Q: What does LC-ωPBE-D3(BJ)/SMD//B3LYP-D4 give for F⁻-induced Si–N bond scission in Si(OH)$_3$-NHSiH$_3$ (a cluster representing silicon nitride) in water (associative pathway, 6 additional explicit waters, etchant concentration 1 mol/L) (remark: this method missed its lab check; in ωB97M-V/SMD it lies below a neighboring minimum, so is no barrier from that side)?
A: The free energy of the H-transfer transition state TS3 relative to the isolated reactants at 25 °C is 38.0 kJ mol⁻¹ and the fourth transition-state free energy with respect to infinitely separated reactants (silicon–nitrogen bond cleavage, 25 °C) is 31.3 kJ mol⁻¹.

Q: What does ωB97M-V/SMD//B3LYP-D4 give for Si–O bond scission in Si(OSiH$_3$)F$_2$-OSiH$_3$, a molecular model of SiO$_2$, via acidic hydrolysis with H$_3$O⁺ in water (associative pathway, 2 additional explicit waters, etchant concentration 1 mol/L) (remark: this method missed its lab check; probably too high, as the hydronium must stay beside the bond)?
A: The TS3 free energy vs. free reactants (H transfer with Si-O bond rupture, 25 °C) is 83.7 kJ mol⁻¹ and the ΔG of the product complex vs. separated reactants (25 °C) is 50.7 kJ mol⁻¹.

Q: What does ωB97M-V/C-PCM//B3LYP-D4 give for the aqueous cleavage of the Si-N bond of SiF3-N(CH3)SiH3 (a cluster model of SiCN) by acid hydrolysis with H3O⁺ (3 further explicit waters, etchant at 1 mol/L, associative path) (remark: this method missed its lab check; in ωB97M-V/SMD it lies below a neighboring minimum, so is no barrier from that side)?
A: The free energy of the H-transfer transition state TS3 relative to the isolated reactants at 25 °C is 15.2 kJ mol⁻¹.

Q: What does r2SCAN-D4/SMD//B3LYP-D4 give for HF-induced splitting of In(OH)$_2$(H$_2$O)-PH$_2$ (InP model cluster) at its In–P bond under aqueous conditions (1 M etchant, 6 more waters treated explicitly, bond from the metal to the incoming group forms first) (remark: this method missed its lab check; no saddle was found, so a constrained structure stands in for it; includes the metal's uptake of water; the metal may hold too few waters)?
A: The Gibbs free energy of TS3 (In-P bond cleavage) relative to the separated reactants at 25 °C is -12.9 kJ mol⁻¹.

Q: What does PBE0-D3(BJ)/SMD//B3LYP-D4 give for the cleavage of the Si-N bond in Si(NHSiH$_3$)(NH$_2$)$_2$-NH$_2$ (Si3N4 cluster model) by aqueous HF in the presence of HCl (associative reaction path, 1 M etchant as a preformed complex, 3 added explicit waters) (remark: this method missed its lab check)?
A: The free energy at 25 °C of the third activated complex (2 hydrogen transfers) with the separated reactants taken as zero is -83.8 kJ mol⁻¹, the free energy of intermediate 5 (adduct) at 25 °C with respect to the separated reactants is -90.2 kJ mol⁻¹, the TS4 Gibbs free energy w.r.t. reactants at infinite separation (Si–F bond making, 25 °C) is -67.5 kJ mol⁻¹, the INT6 adduct free energy at 25 °C referenced to infinitely separated reactants is -147.4 kJ mol⁻¹, the Gibbs free energy at 25 °C of the fifth transition structure (breaking Si–N bond) referenced to the infinitely separated reactants is -114.4 kJ mol⁻¹ and the ΔG of the product complex vs. separated reactants (25 °C) is -147.6 kJ mol⁻¹.

Task: estimate the LC-ωPBE-D3(BJ)/SMD//B3LYP-D4 result for HF attack on the germanium model cluster Ge(OH)$_2$F-GeH$_3$ with Ge–Ge bond rupture in aqueous solution (associative pathway, 3 additional explicit waters, etchant concentration 1 mol/L) (remark: this method missed its lab check; in ωB97M-V/SMD it lies below a neighboring minimum, so is no barrier from that side).
Answer: free energy at 25 °C of the third activated complex (2 hydrogen transfers) with the separated reactants taken as zero 176.0 kJ mol⁻¹

Q: What does LC-ωPBE-D3(BJ)/SMD//B3LYP-D4 give for the Si-H bond of Si(SiH$_3$)$_2$(OH)-H, a cluster model of Si, cleaved in water by OH⁻ with N(CH$_3$)$_4$⁺ (associative reaction path, 1 M etchant as a preformed complex, 3 added explicit waters) (remark: this method missed its lab check; in ωB97M-V/SMD it lies below a neighboring minimum, so is no barrier from that side)?
A: The free energy of the H-transfer transition state TS3 relative to the isolated reactants at 25 °C is 16.2 kJ mol⁻¹.

Task: estimate the r2SCAN-D4/SMD//B3LYP-D4 result for Si-N bond breaking by OH⁻(aq) in SiCN modeled as a SiF$_3$-NHSi(CH$_3$)$_3$ cluster (associative pathway, 3 additional explicit waters, etchant concentration 1 mol/L) (remark: this method missed its lab check; in ωB97M-V/SMD it lies below a neighboring minimum, so is no barrier from that side).
Answer: free energy of the H-transfer transition state TS3 relative to the isolated reactants at 25 °C -30.4 kJ mol⁻¹